First-principles data

Formula	Space group	Case	Method	Remark	Result
amorphous 3:1:2 indium-gallium-zinc oxide	-	H atom (neighbours Ga at 1.65 Å (which has 4 O), In at 2.38 Å (3 O); nearest O at 2.71 and 2.73 Å) at an O vacancy holding one H (charge 0; as H on metal; the missing O was bonded to 2 In and 1 Ga; nearest metals Ga at 1.8 Å, In at 2.4 Å, In at 2.5 Å, Ga at 3.1 Å and Zn at 3.2 Å)	HSE06 on r²SCAN geometries	not checked against measurements; a learned potential made the glass; it may ionize in a larger cell; this form is never the stable one in HSE06	Fermi contact term of the ¹H hyperfine interaction 90 MHz; weakest principal hyperfine coupling to the hydrogen-1 nucleus 84.0 MHz; middle eigenvalue of the ¹H hyperfine matrix (ordered by magnitude) 86.0 MHz; ¹H hyperfine interaction along the principal axis of strongest coupling 99.0 MHz
4H-SiC(0001):H (1 H per top Si)	-	etch step (*C)3Si• + CH2F2(g) → (*C)3SiF + CH2F(g) (the dangling bond taking F from CH2F2), 0.98 nm² cell	r²SCAN+rVV10	on the hexagonally stacked one of this polytype's two terraces	HOMO level of the slab before the etch step (E_vac = 0) -5.37 eV; E_LUMO (slab, before reaction, vs. vacuum) -3.63 eV; change Δp in the outward component of the cell's electric dipole moment from the starting surface to the activated complex 0.32 e Å
reactant complex of the gas-phase ligand exchange GaF3 + Si(CH3)3(N(CH3)2) → Ga(N(CH3)2)F2 + SiF(CH3)3	-	singlet	ωB97X-D3(BJ)	-	Ga–F distance (bond broken in the reaction) 1.77 Å; Mayer bond order of the Ga–F bond broken in the reaction 0.91; Si–N distance (bond broken in the reaction) 1.83 Å; Mayer bond order of the Si–N bond broken in the reaction 0.82; Ga-N internuclear distance for the bond formed in going from reactants to products 2.01 Å; Mayer bond order of the Ga–N bond formed in the reaction 0.57
Sb(N(CH₃)₂)2(SiH₃) + HN(CH₃)₂ product channel of the gas-phase Sb(N(CH₃)₂)3 + SiH₄ reaction	-	-	PW6B95-D3(BJ)//ωB97X-D3(BJ)	not checked against measurements	ΔH of reaction at 298 K -0.5 kJ/mol
rutile TiO₂	-	Pd on the Ti site, net spin 0 μB at charge 0 and 1 μB at charge -1	r2SCAN	depends on the cell's size	total mass-weighted distortion ΔQ (0/-1) 1.68 amu^½ Å; largest shift in atomic position between the relaxed 0 and -1 charge states 0.11 Å
HBr on α-Al₂O₃(0001) after chlorination, with terminal Cl at 5.1/nm² and bridging OH at 5.1/nm²	-	coverage 0.73 per nm², intact	RPBE-D3//r²SCAN+rVV10	not checked against measurements	E_ads (negative for stable adsorption) -0.06 eV
elementary step CH₃CH₂OH* → CH₂CH₂OH* + H* on PF₃-covered Ir(111) with 2.9 preadsorbed PF₃ per nm²	-	1.03 nm² cell	RPBE//rev-vdW-DF2	not checked against measurements	reaction energy with each species adsorbed separately 0.35 eV
α-AlF3(01-12) at its fivefold site	-	reaction Al(OH)3* → Al vacancy + Al(OH)3(g) at a top Al atom (originally bonded to 5 F), 1.92 nm² cell	HSE06-D3(BJ)//r²SCAN+rVV10	not checked against measurements	desorption energy (E_des) of the etch product 5.95 eV
MgO(100) with 2 F substituted for each O at 5.7 per nm², from the bare surface	-	recoil ejection of MgF4 from the surface, kick along the outward normal to the group MgF4 as a whole with ligands that it shared with its neighbours, which has 1 Mg-O and 8 F-Mg bonds to the surface and whose Mg lies 0.16 Å below the highest atom, 1.41 nm² cell at 0 K	HSE06 on r²SCAN geometries	not checked against measurements	unrelaxed removal energy of neutral MgF₄ (all atoms fixed) 17.55 eV
cubic Mo₃Si	#223	N hopping between interstitial positions, under 1 bar each of NH3 and H2, as if the solution stayed dilute and no compound formed	PBEsol + harmonic transition-state theory on rescaled r²SCAN geometries and vibrations	not checked against measurements	log10 permeability in atoms/(m·s) at 100 °C -26.0; log10 permeability in atoms/(m·s) at 400 °C -3.7; log10 permeability in atoms/(m·s) at 800 °C 6.8
cubic Si	#227	Be_i at the core of the undissociated 60° dislocation, Burgers vector 1/2⟨110⟩, line along ⟨110⟩, glide plane (111), core structure: glide set, with a 5/7 ring and its core atoms paired along the line, one defect per 15.4 Å of line	r2SCAN	this method missed its lab check	segregation energy to the dislocation for charge state 0, sign chosen so that positive means attraction 1.51 eV
tetragonal MoSi₂	#139	one added atom of sodium, having taken the site of one Si, which it pushed off	r2SCAN	-	μ(Na) 0 μ_B; relaxation volume 23.5 Å³; minimum Na-Si distance 2.24 Å; minimum Na-Mo distance 2.49 Å
elementary step CH₃OH* → CH₂OH* + H* on (CH₃)₃CN-covered Mo(321) with 3.0 preadsorbed (CH₃)₃CN per nm²	-	1.67 nm² cell	harmonic transition-state theory on optB88-vdW//rev-vdW-DF2	the same calculation in rev-vdW-DF2 missed its lab check on clean surfaces' barriers; the layer has a lower arrangement that the search missed; the layer rearranges into a higher form than its reference, and a lower one may exist; the search may have missed a lower arrangement of the layer; any barrier to entering the layer is left out	log10 of the probability of reaction per impinging gas molecule at 300 °C, provided the layer does not block it -3.4
α-cristobalite SiO₂(101) surface with a single-silanol density of 4.9 nm⁻²	-	reaction O-Co(iPr-amd)* + NH3 → O-Co(NH2)* + HiPr-amd (co-reactant's ligand exchange; following O-H* + Co(iPr-amd)2 → O-Co(iPr-amd)* + HiPr-amd; the grafted Co is bonded to one O and one OH of the surface; iPr-amd = N,N'-diisopropylacetamidinato), 1.63 nm² cell	transition-state theory on HSE06-D3(BJ)//r²SCAN+rVV10	r2SCAN+rVV10 missed its lab check on barriers; a barrierless path may exist; the products lie above the transition state; the reference surface isn't in its lowest form; the reference surface relaxed to a lower form	decadic logarithm of the rate per available site in 1/s, from the gas phase over the barrier, at 1 Torr and 200 °C 5.0; decadic logarithm of the rate per available site in 1/s, from the gas phase over the barrier, at 1 Torr and 300 °C 4.5; decadic logarithm of the rate per available site in 1/s, from the gas phase over the barrier, at 1 Torr and 400 °C 4.1; log10 k_ads→TS (k in s⁻¹) at 100 °C 4.7; log10 k_ads→TS (k in s⁻¹) at 200 °C 6.3; log10 k_ads→TS (k in s⁻¹) at 300 °C 7.4
β-Ga₂O₃	-	C–Li complex (C(O)–Liᵢ), charge +1, on the O site with 3 Ga at 1.84 to 1.94 Å, atom: Ga with 3 O at 1.82 to 1.93 Å, 1 C at 1.93 Å and 1 Li at 2.47 Å, 1.9 Å from the defect	r²SCAN ΔSCF	such values missed their lab check, which had only other elements	Ga 2p BE shift referenced to the same crystallographic site in the pristine host -0.02 eV; Ga 2p binding energy minus its site-averaged value in the defect-free lattice 0.02 eV; initial-state component of the gallium 2p XPS chemical shift, referenced to the same crystallographic site in the defect-free host 0.30 eV; screening contribution to the Ga 2p binding-energy shift with respect to the corresponding site in the pristine crystal -0.32 eV
gas-phase formation of Ir(CH₃)F₅ and In(CH₃)₂F from IrF₆ and In(CH₃)₃ via ligand exchange	-	-	ωB97M-V//ωB97X-D3(BJ)	not checked against measurements; strong spin-orbit coupling is left out	ΔH of reaction at 298 K -123.8 kJ/mol; Gibbs free energy change for the reaction at 100 °C and 1 bar -132.3 kJ/mol; Gibbs free energy change for the reaction at 200 °C and 1 bar -134.3 kJ/mol; Gibbs free energy change for the reaction at 300 °C and 1 bar -136.3 kJ/mol; Gibbs free energy change for the reaction at 400 °C and 1 bar -138.1 kJ/mol
GaN	-	Mo on the Ga site, charge +2, spin 1/2, about Cs symmetry, nucleus: Ga with 4 N at 1.92 to 2.03 Å, 3.22 Å from the atom with the most spin, mean of 2 alike	HSE06	-	C_Q(⁶⁹Ga) 29.3 MHz; electric field gradient asymmetry parameter 0.29; N↑ − N↓ in the atom's Voronoi cell 0.010 electrons; local s-channel spin population (PAW-sphere projection) 0.004 electrons; p-orbital spin population in the atom's PAW sphere 0.007 electrons; d-projected spin magnetization within the atom's PAW sphere 0.001 electrons
a shorted capacitor of polar (Pca21) Hf0.5Zr0.5O2 (111) between Pt(111) electrodes	-	6 cation planes thick, ordered alloy, fcc Pt strained to fit the film, abrupt single-domain model, polarization counted from cubic fluorite, with 1/2 O removed and 1/2 N added for each outermost cation at its top interface, at the bottom electrode	r²SCAN+rVV10	this method missed its lab check; an electrode reconstructed; includes any change in the interface's bonding	change in electron Schottky barrier height on polarization reversal (P away from minus toward the electrode) 0.06 eV; effective screening length 0.009 Å
one Ar atom on free-standing monolayer h-BN with a 16-atom hole (four rings, fused as in pyrene) whose 10 rim atoms each carry one H	-	the relaxed defect's two sides differ, and one is called the upper	rev-vdW-DF2 on r²SCAN+rVV10 geometries	r2SCAN+rVV10 missed its lab check on the few such cases measured	adsorption energy (in its physisorption well on the way in from above, negative if bound) -0.102 eV
interstitial C near the interface of SiO2 on 4H-SiC(11-20)	-	0.7 Å into the 4H-SiC from interface 2, bonded to 1 C + 3 Si at charge +2, bonded to 1 C + 3 Si at charge -2	HISS	one site in one model; shallow levels aren't counted; includes a wider rearrangement of the stack; the defect moves or rebonds away from this site; its depth differs with its charge	favored charge state with the Fermi energy at the 4H-SiC VBM 2 e; thermodynamically stable charge state with the Fermi level at the 4H-SiC CBM -2 e
GaAs	-	interstitial Au atom, net spin 1 μB at charge 0 and 0 μB at charge -1, in a metastable form at charge -1	HISS	one charge is never the lowest (negative U); other motions may carry the capture; such barriers missed their lab check, and real ones can be far lower	E_b (Marcus), hole capture, q = -1 0.53 eV
hydroxylated m-ZrO₂(-111) at a bridging OH coverage of 4.5 nm⁻²	-	C atom (bonded to H, 2 C and Hf; C-C 1.41 to 1.42 Å, C-Hf 2.53 Å; one of 5 alike) of intact adsorbed HfCp2Cl2, coverage 0.75 per nm²	r²SCAN ΔSCF on r²SCAN+rVV10 geometries	its lab check passed, but had no case like this; partly dissociated, with a bond stretched by over 18%; at best metastable, as a reacted form is lower; a bond of the surface opens	C 1s binding energy (referenced to the vacuum level of the adsorbate-free surface, calibrated to one measured line) 289.22 eV
the gas-phase oxygen transfer RuCl4 + N2O → RuOCl4 + N2	-	-	ωB97X-D3(BJ)	-	r(N-O) for the reacting bond of reactant 2 1.18 Å; Mayer bond order of the second reactant's reacting nitrogen–oxygen bond 1.74; Hirshfeld charge q(N) at the reaction centre of the second reactant 0.22 e
amorphous 1:3:2 indium-gallium-zinc oxide	-	O atom (bonded to 1 In and 2 Ga at 1.83 to 2.22 Å), defect-free, quenched sample 8	r2SCAN	such values missed their lab check; a learned potential made the glass	NQCC C_Q for ¹⁷O 4.63 MHz; quadrupolar asymmetry parameter η_Q 0.85
gas-phase ion-pair formation e⁻ + SeH(hmds) → Se(hmds)⁺ + H⁻ + e⁻	-	hmds: bis(trimethylsilyl)amido	r²SCAN-D4//ωB97X-D3(BJ)	not checked against measurements; a ground state's spin is unsure	thermodynamic threshold (T = 0 K) 9.30 eV
SiHI2 adsorbed on Ni/Si-terminated NiSi(111) precovered with 1.9 (EtCp) per nm²	-	1.54 nm² cell	rev-vdW-DF2	this method missed its lab check on clean surfaces	formation energy referenced to gas-phase HI, SiH₄ and H₂ -2.84 eV
elementary step AlH(CH₃)₂* + NiCl₂* → AlH(CH₃)₂Cl* + NiCl* on Al-terminated NiAl(100)	-	-	RPBE//rev-vdW-DF2	-	energy barrier measured from the isolated adsorbed reactants 0.43 eV
clean GaAs(110)	-	reaction Be (adatom) + Ga (top layer) → Be (top layer) + Ga (adatom) (incorporation of an adatom), 1.35 nm² cell	RPBE//r²SCAN+rVV10	not checked against measurements	incorporation energy E_inc, negative for favourable incorporation -1.22 eV
rhombohedral NbLiO₃	#161	Hf on the Nb site	r2SCAN	this charge state isn't settled	Bader charge on Hf for defect charge state q = +3 2.67 e
regular In-O bond near the interface of Al2O3 on In-terminated InP(001)	-	0.5 Å into the amorphous Al2O3 from interface 1, the upper cation-terminated (001) face of InP against Al2O3, total charge 0, reaction: In-O + H2 → In-H + H-O	r²SCAN + harmonic transition-state theory	one path at one site in one model; the bonds that change differ from those named; may include a change elsewhere in the stack; only H's modes are counted; no tunnelling; not checked against measurements	KIE (k_H/k_D) of the forward reaction at 125 °C 2.5; KIE (k_H/k_D) of the forward reaction at 400 °C 2.1
W–O bond cleavage in WO₂(OH)-OWO₂OH (a cluster model of WO₃) by HF₂⁻ in aqueous solution	-	1 further explicit water, etchant at 1 mol/L, a path on which the metal first binds the new group	ωB97M-V/SMD//B3LYP-D4	this method missed its lab check; the metal has fewer neighbors than in many solids, so may react far more easily than its film; the metal may hold too few waters; with so few waters the barrier may be far off; ωB97M-V's barriers on metals are below measured ones; forms with a further bridge, which can be much lower, were left out	gas-phase electronic energy component of the Gibbs free energy of activation at 25 °C 8.5 kJ/mol; contribution of implicit solvation to the free energy of activation at 25 °C 39.7 kJ/mol; ΔZPE‡ at 25 °C -7.7 kJ/mol; thermal enthalpy component of the free energy barrier at 25 °C -1.6 kJ/mol; −TΔS‡ at 25 °C -0.5 kJ/mol
dissociation of adsorbed HCOOH to adsorbed HCO and OH on the Ru(0001) surface with CH₂CHCH₂ preadsorbed at a coverage of 2.9 nm⁻²	-	1.02 nm² cell	harmonic transition-state theory on r²SCAN+rVV10//rev-vdW-DF2	the same calculation in rev-vdW-DF2 missed its lab check on clean surfaces' barriers; an adsorbed state may be short-lived	log₁₀(k_−1/s⁻¹), reverse step, per site with θ = 1 for each reacting adsorbate, T = 300 °C 4.8